DFT results

Formula; Symmetry; Theory; Result
rhombohedral Cs₃O₈PuY₃; R3̄m; r2SCAN+U; "fully spin-polarised energy range at the top of the valence band 1.13 eV; conduction band edge splitting ΔEc between spin channels 0.25 eV"
orthorhombic Br₃I₂Ta; Pmmn; r2SCAN+rVV10; V/N 40.0 Å³ per atom
hexagonal C₃InTa₄; P6₃/mmc; r²SCAN; "L* 81; CIE 1976 a* coordinate -4; b* coordinate in CIELAB colour space 1; C* (CIELAB color) 4"
tetragonal B₄Tb; P4/mbm; r²SCAN; E_f -0.68 eV/atom
cubic GeHfNi; F4̄3m; r²SCAN; "density of states effective mass for electrons 2.0 m_0; effective density of states in the conduction band at 300 K 7.1e+19 cm^-3; ΔE to next CB 1.89 eV; effective mass of a hole (m*h) 0.70 m_0; effective hole mass for density of states calculations 2.9 m_0; valence band effective density of states Nv at 300 K 1.2e+20 cm^-3"
orthorhombic Cu₅La₂Pt; Cmcm; r²SCAN; E_f -0.36 eV/atom
monoclinic FeTe₃Ti; P2₁/m; r2SCAN+rVV10; largest local spin moment inside an integration sphere 3.08 μ_B
orthorhombic B₄Co₂La₂Rh₃; Fmmm; r²SCAN; net magnetic moment μ 0.00 μB/atom
monoclinic Au₂CoSn₄; C2/m; r²SCAN; E_f -0.06 eV/atom
orthorhombic Au₈La₃Sn₃; Immm; r²SCAN; N(EF) including spin-orbit coupling 0.42 per eV per atom
CsSbPoO6; Imma; r²SCAN; "density of states effective mass for electrons 0.31 m_0; effective density of states in the conduction band at 300 K 4.4e+18 cm^-3; ΔE to next CB 2.80 eV; effective mass of a hole (m*h) 3.0 m_0; effective hole mass for density of states calculations 5.1 m_0; valence band effective density of states Nv at 300 K 2.9e+20 cm^-3"
tetragonal Au₄La₂Si₃Zn; P4̄m2; r²SCAN; "plasma energy 4.52 eV; root-mean-square Fermi velocity 6.38 ×10⁵ m/s; resistivity–mean free path product (ρλ) 16.7 ×10⁻¹⁶ Ω m²; lowest plasma frequency ωp 3.72 eV; highest plasma frequency ωp in any direction 4.87 eV; ρ0λ along the best axis 14.1 ×10⁻¹⁶ Ω m²"
monoclinic Co₂Ir; Cm; r²SCAN; "maximum ρλ over the transport axes 11.5 ×10⁻¹⁶ Ω m²; spin polarization P of the electric current 15 %"
monoclinic Ba₆Br₃ClPt₂; C2/m; r2SCAN+rVV10; "Vzz(Cl) -1.07 ×10²¹ V/m²; Cl quadrupolar asymmetry parameter ηQ 0.35; magnitude of the Cl quadrupole coupling constant 2.12 MHz; frequency of the uppermost Cl NQR line 1.08 MHz"
rhombohedral AlCr₃S₈Zn₂; R3̄m; r2SCAN shifted to the HSE06 gap; "calculated E_onset − Eg 0.24 eV; photon energy at which the direct absorption coefficient reaches 10 μm⁻¹ 2.89 eV; α at 589 nm (direct transitions only) 0.00 per μm; η_max of an ideal 0.5 μm thick solar cell (direct transitions only) 7.9 %"
hexagonal Cu₂Hf₃Zn₃; P6̄2m; r²SCAN; "volume-normalised absorption cross-section of a small spherical particle in water over 400–700 nm 17 μm²/μm³; volume-normalised absorption cross-section of a small spherical particle in water over 700–1350 nm 5.0 μm²/μm³"
tetragonal Fe₂HfNb; P4/mmm; r²SCAN; Fe-site μ_spin magnitude (incl. SOC) 1.55 μ_B
triclinic KCa₂(HPO₄)(H₂PO₄)₃·2H₂O; P1; r²SCAN; mh* along b 24 m_0
tetragonal InPt₉Zn₂; P4/mmm; r²SCAN; "Vzz(Zn) -0.13 ×10²¹ V/m²; Zn quadrupolar asymmetry parameter ηQ 0.00; magnitude of the Zn quadrupole coupling constant 0.369 MHz; frequency of the uppermost Zn NQR line 0.111 MHz; Vzz(In) 1.39 ×10²¹ V/m²; In quadrupolar asymmetry parameter ηQ 0.00"
NaTlGe2Cl6; C2/c; r2SCAN+rVV10; "mean Bader basin volume V_Bader of Na 10.2 Å3; mean Bader basin volume V_Bader of Tl 32.0 Å3; mean Bader basin volume V_Bader of Ge 21.1 Å3; mean Bader basin volume V_Bader of Cl 32.2 Å3"
KPb2(CO3)2F; P63/mmc; r2SCAN+rVV10; conduction-band effective mass 0.58 m_0
monoclinic C₉H₁₆O₅S; P2₁; r2SCAN+rVV10; V/N 8.2 Å³ per atom
rhombohedral CdCl₆KRb₃; R3̄c; r2SCAN+rVV10; calculated band gap 4.75 eV
orthorhombic CaCoGa₃; Pnma; r²SCAN; "Vzz(Ca) 2.02 ×10²¹ V/m²; Ca quadrupolar asymmetry parameter ηQ 0.51; magnitude of the Ca quadrupole coupling constant 1.99 MHz; frequency of the uppermost Ca NQR line 0.415 MHz; Vzz(Co) 1.46 ×10²¹ V/m²; Co quadrupolar asymmetry parameter ηQ 0.44"